Calculated properties

Ir adatom at a close-packed Ag(100) step; RPBE (remark: the same calculation in r2SCAN+rVV10 missed its lab check on metal adatoms; the adatom is metastable, as it's lower once it enters or rearranges the surface); adatom binding energy at the foot of the step, relative to the free atom (negative if bound): -3.598 eV
A-La₂O₃, Ni substitutional on La (Ni_La), charge -2, spin 1/2, about C1 symmetry, nucleus: Ni with 3 O at 1.94 to 2.10 Å and 2 La at 3.00 to 3.02 Å, part of the defect and with the most spin; r2SCAN on HSE06 geometries (remark: not checked against measurements); NQCC of ⁶¹Ni: 47.0 MHz
GaN, F–Mn defect pair (F_N–Mn_Ga), charge +1, spin 5/2, about Cs symmetry, nucleus: Ga with 4 N at 1.90 to 1.96 Å, 3.24 Å from the atom with the most spin; HSE06 (remark: the isotropic part lacks core polarization); ⁶⁹Ga A-tensor eigenvalue of least magnitude: 8.27 MHz; middle principal value of A(⁶⁹Ga) by magnitude: 8.85 MHz; ⁶⁹Ga principal hyperfine coupling constant (largest in magnitude): 10.8 MHz
AlAs:Be (F-43m, N_Be = 3.4×10²⁰ cm⁻³, 1.56% of Al sites), periodic dopants in charge state q = 0, undoped lattice parameters from r2SCAN, w/o SOC; LAK on r2SCAN geometries (remark: not checked against measurements); host-core-aligned shift of the valence band maximum (VBM) with doping: 0.057 eV; unfolded spectral weight of the valence band maximum: 97 %; Be share of the VB edge: 0.8 %; CBM energy of the doped crystal relative to the pristine CBM, after alignment at the host cores: 0.034 eV; conduction-band-edge spectral weight after doping: 100 %; CBM weight on Be: 0.4 %
amorphous In-Ga-Zn oxide (In:Ga:Zn = 4:1:1), O atom (bonded to 2 In and 1 Ga; 3.32 Å from the defect) at an O vacancy (charge 0; the missing O was bonded to 4 In; nearest metals In at 1.6 Å, In at 1.9 Å, In at 2.0 Å, In at 2.7 Å and In at 3.6 Å); r²SCAN (remark: such values missed their lab check; a learned potential made the glass); electric quadrupole coupling constant C_Q of the O-17 nucleus: 5.21 MHz; EFG asymmetry parameter η: 0.13
Ru(CO)₅* dissociation into Ru(CO)₄* and CO* on Ru(0001) with 7.5 preadsorbed NH per nm², slab area 1.59 × 10⁻¹⁴ cm² per cell; harmonic transition-state theory on rev-vdW-DF2 (remark: this method missed its lab check on clean surfaces' barriers; the layer has a lower arrangement that the search missed; any barrier to entering the layer is left out; may be too fast, as any rise to the separated fragments isn't counted); log10(reaction probability per collision from the gas) at 300 °C, site blocking by the layer ignored: 0.0
reactant adduct of the vapor-phase abstraction step Ta(CH₃)₃Cl₂ + NH₂ → Ta(CH₂)(CH₃)₂Cl₂ + NH₃, 2S+1 = 2; ωB97M-V//ωB97X-D3(BJ) (remark: not checked against measurements); enthalpy relative to the separated reactants at 298 K: -110.2 kJ mol⁻¹
amorphous InZnO_x (In/Zn = 2/1), In atom (bonded to 5 O; 2.81 Å from the defect) at interstitial H (charge -1; as H on metal; nearest metals Zn at 1.6 Å, Zn at 2.2 Å, Zn at 2.7 Å, In at 2.8 Å and Zn at 3.0 Å); r²SCAN (remark: such values missed their lab check, which had only other elements; a learned potential made the glass; usually not the lowest form at this charge; includes a lasting rearrangement of the glass); indium-115 quadrupolar coupling C_Q: 351 MHz; EFG asymmetry parameter η: 0.58
gas-phase dissociation ScH(iPr)2⁻ (rearranged) → Sc(iPr)2⁻ (rearranged) + H; ωB97M-V//ωB97X-D3(BJ) (remark: not checked against measurements); D(0 K): 2.94 eV
gaseous MoO(acac), name: (acetylacetonato)oxomolybdenum; G0W0@ωB97X-D3(BJ)//ωB97X-D3(BJ) (remark: not checked against measurements; a ground state's spin is unsure); binding energy of occupied level 25 counted down from the HOMO, degenerate levels counted once: 26.8 eV; binding energy of occupied level 26 counted down from the HOMO, degenerate levels counted once: 32.0 eV
rearranged form of bare β-Si3N4(0001), one impact of a neutral 25 eV Ar atom, incident along the normal, on a line that passes 0.67 Å from N 0.5 Å below the top and 1.64 Å from Si 0.9 Å below the top, slab at 0 K; r2SCAN molecular dynamics (remark: one trajectory, not a mean); maximum depth d_max of Ar below the topmost host atom (negative above it): 1.06 angstrom; shortest distance reached between the projectile and any nitrogen atom: 1.72 angstrom; shortest distance reached between the projectile and any silicon atom: 2.10 angstrom; maximum E_recoil over all Si atoms of the slab: 2.16 eV; maximum E_recoil over all N atoms of the slab: 5.03 eV
initially bare amorphous HfO2, then modified (added HCl: 7.5 per nm²), recoil ejection of HfCl4 from the surface, kick along the outward normal to the group HfCl4 as a whole with ligands that it shared with its neighbours, which has 2 Hf-Cl and 2 Cl-Hf bonds to the surface and whose Hf lies 2.09 Å below the highest atom, 1.19 nm² cell at 0 K, one trajectory after a recoil of 4.046 eV; r2SCAN molecular dynamics (remark: may be off, as the trajectory didn't conserve energy well; a learned potential made the glass); magnetic moment summed over the atomic spheres of the HfCl₄ at 34.3 fs: 0.00 μB; magnetic moment summed over the atomic spheres of the HfCl₄ at 74.8 fs: 0.00 μB; magnetic moment summed over the atomic spheres of the HfCl₄ at 125.8 fs: 0.00 μB; magnetic moment summed over the atomic spheres of the HfCl₄ at 188.8 fs: 0.00 μB; magnetic moment summed over the atomic spheres of the HfCl₄ at 272.8 fs: 0.00 μB; magnetic moment summed over the atomic spheres of the HfCl₄ at 397.3 fs: 0.00 μB
amorphous InGaO_x (In/Ga = 3/1), O atom (bonded to 2 In and 2 Ga; 3.94 Å from the defect) at interstitial H (charge -1; as H on metal; nearest metals Ga at 1.7 Å, In at 2.3 Å, Ga at 2.9 Å, Ga at 3.2 Å and In at 3.3 Å); LAK on r2SCAN geometries (remark: such values missed their lab check; a learned potential made the glass; usually not the lowest form at this charge); electric quadrupole coupling constant C_Q of the O-17 nucleus: -2.28 MHz
P substituting for Si at the (101) twin boundary in C54 TiSi2, 2.49 solute atoms per nm², with a the shortest axis and c the longest; PBEsol + Landauer transport (remark: the same calculation in r2SCAN missed its lab check on pure metals' clean boundaries; the solute hardly binds there; the solute's site lies off the boundary plane; may not be converged); solute contribution to the specific grain boundary resistance: 0.2 fΩ m²; Sharvin-corrected specific resistance: 1.17 fΩ m²; ⟨R⟩, average electron reflection probability: 42.9 %; Landauer conductance per unit area: 0.3670 ×10¹⁵ S/m²
Ir(100) + 0.9 S/nm² (adsorbed on the bare surface), reaction H2S(g) → S(surface) + H2(g), periodic surface cell, 1.18 nm² in area; RPBE//r2SCAN+rVV10 (remark: r2SCAN+rVV10 missed its lab check); mean reaction energy between zero coverage and this coverage: -2.25 eV
tetragonal (P42/nmc) HfO2 with La on 6.25% of the cation sites and H on 3.12% of the anion sites, stress-free, one quasi-random Hf30La2O62H2 cell; HSE06 on r2SCAN+rVV10 geometries (remark: not checked against measurements; the tetragonal cell is distorted, and is tetragonal only on average); calculated bandgap (counting any defect levels): 5.61 eV
dissociation of adsorbed MoF₆ into adsorbed MoF₅ and F on O-precovered Mo(110) (10.7 O atoms per nm²), slab area 1.12 × 10⁻¹⁴ cm² per cell; r2SCAN+rVV10//rev-vdW-DF2 (remark: the same calculation in rev-vdW-DF2 missed its lab check on clean surfaces' barriers; the layer has a lower arrangement that the search missed; the layer rearranges into a higher form than its reference, and a lower one may exist; any barrier to entering the layer is left out); transition-state energy referenced to the vapor-phase reactant: -1.87 eV
MgO (Fm-3m), interstitial O, charge -2, Td symmetry; RPBE at r2SCAN's lattice; interatomic distance d_O–Mg from the defect O, averaged over 4 adjacent Mg atoms: 1.836 angstrom
α-quartz SiO2 (P3221), S on O's site next to Sn on Si's site, charge +3, spin 1/2, about C1 symmetry, nucleus: Sn with 3 O at 1.91 to 2.24 Å and 1 Si at 2.62 Å, part of the defect, 3.54 Å from the atom with the most spin; DD-PBE0 on HSE06 geometries (remark: the isotropic part lacks core polarization); ¹¹⁹Sn isotropic hyperfine parameter: 0.94 MHz; A_dip(¹¹⁹Sn) (A∥ = A_iso + 2A_dip): -1.53 MHz
amorphous InGaZnO4 of low density (5.53 g/cm³), Zn atom (bonded to 4 O; 3.30 Å from the defect) at an O vacancy holding two H (charge 0; as two H on metals; the missing O was bonded to 3 In and 1 Ga; nearest metals Ga at 1.9 Å, In at 2.3 Å, In at 2.4 Å, In at 2.8 Å and Zn at 3.3 Å); r²SCAN (remark: not checked against measurements; a learned potential made the glass; includes a lasting rearrangement of the glass; with the core hole its sign may differ); initial-state Zn 1s binding energy relative to the average for zinc in the defect-free film: -0.05 eV; initial-state ΔBE(Zn 1s) vs. the same atom without the defect: 0.00 eV
N on Si's site with added H near the interface of SiO2 on Si0.75Ge0.25(001) strained to Si, depth in Si₀.₇₅Ge₀.₂₅ = 2.4 Å, relative to interface 1; HSE06 (remark: one site in one model); total spin moment in charge state 0: 0.00 μB; max. Hirshfeld spin per atom (Si, q = 0): -0.12 μB
Ni2Al3 (P-3m1), free-standing 0.76 nm thick (10-10) film, 7 atomic layers, both faces Al-terminated; r²SCAN; DOS at E_F: 0.245 states/(eV atom)
monoclinic As2Se3 (P21/c), Li on As's site, on the 4e site with 3 Se neighbours at a mean 2.42 Å; r2SCAN+rVV10; shortest Li–Se separation, defect charge +2: 2.61 angstrom; off-centre displacement of the Li atom at charge +2: 1.90 angstrom; shortest Li–Se separation, defect charge 0: 2.62 angstrom; off-centre displacement of the Li atom at charge 0: 1.07 angstrom; shortest Li–Se separation, defect charge -2: 2.50 angstrom; off-centre displacement of the Li atom at charge -2: 0.21 angstrom
Bi diffusion along the Σ11 (113)[1-10] symmetric tilt grain boundary in fcc Rh; PBEsol (remark: the same calculation in r2SCAN missed its lab check); energy of substitutional Bi above the most favourable Bi configuration there: 0.00 eV; ΔE(Bi_Rh–V_Rh) vs. the lowest-energy Bi configuration there: 0.68 eV